Cd2Mg4TeSe5 (No. 1) | HSE06 (remark: doubtful: it includes the strain energy of another functional's geometry) | E_mix (ref. Mg2CdTe3 and Mg2CdSe3, both Cmc21): 8.866 meV per atom